Calculated properties

Formula & Space group & Method & Remark & E_form [eV/atom] \\
\hline
YCuSSe & P3m1 & rSCAN & doubtful: it includes the strain energy of another functional's geometry & -1.53 \\
YPdAuAg & No. 119 & PET-MAD-S 1.6 (machine-learned potential) & - & -0.65 \\
LuHfZr2 & Cmmm & GGA-PBEsol & - & 0.08 \\
double perovskite Ba2ZnWO6 & - & r2SCAN meta-GGA & - & -2.73 \\
MgBeSi2P4 & I-4 & DFT-LDA & - & -0.36 \\
InGeI2Br & No. 8 & r2SCAN meta-GGA & - & -0.59 \\
W3Ta & No. 40 & rMS-RPBEl & doubtful: it includes the strain energy of another functional's geometry & 0.05 \\
TaNbCo6 & No. 123 & r2SCAN+rVV10 & - & -0.03 \\
Ba4Hg2BiAsSb2 & Pm & r2SCAN meta-GGA & - & -0.97 \\
BiCu2Sn4 & No. 166 & HSE06 hybrid DFT & - & 0.08 \\
GaVO4 & Cmcm & HSE06 hybrid DFT & - & -2.20 \\
SrZnGaGe2 & I-4m2 & GGA-PBEsol & - & -0.35 \\
In3GaAs2NSb & No. 8 & r2SCAN meta-GGA & - & -0.04 \\
Hf2HgI2Br2 & No. 12 & r2SCAN meta-GGA & - & -1.01 \\
Fe2Co & No. 164 & DFT-LDA & - & 0.03 \\
Bi2SSe2 & No. 166 & r2SCAN meta-GGA & doubtful: it includes the strain energy of another functional's geometry & -0.43 \\